Calculated properties

At the r²SCAN level, Cu2CdSnSe3S in Cm, No. 8 shows a density of 5.51 g/cm³, an energy above competing phases of 13 meV/atom and a cohesive energy of 3.30 eV/atom.

At the r2SCAN+U level, Sc3MoO6 in R-3, No. 148 shows a bulk modulus of 185 GPa.